According to DD-PBE0 on HSE06 geometries, a substitutional Ga atom neighboring a Si vacancy (GaSi–VSi) in diamond cubic Si in Fd-3m (charge 0, spin 1/2, about Cs symmetry, nucleus: Si with 4 Si at 2.36 Å, 5.92 Å from the atom with the most spin) has a net spin on the atom (in its Voronoi cell) of 0.013 electrons.